First-principles data

MgLi3Sc8 [Cm] by r2SCAN+D3(BJ) (remark: doubtful: the cell and its end members may not have kept one structure) -> excess enthalpy over a mechanical mixture of Cmcm Sc2Mg and Cmcm Sc2Li 6.445 meV per atom